a mean-field microkinetic model on r²SCAN+rVV10//rev-vdW-DF2 (worse than guessing on published processes) predicts that the RhH(PF3)4/CH3OH thermal ALD process for Rh on Rh(111) (doses: 10 Pa for 2 s then 100 Pa for 10 s, with 5 s purges) (remark: this model missed its lab check; the slab's lower magnetic state isn't used; unlimited, CVD-like growth from an endless supply of gas, with solid Rh2P favoured; the precursor alone deposits more if its residues can form a compound) has a net Rh growth per cycle at 400 °C of 0.29 atoms/nm².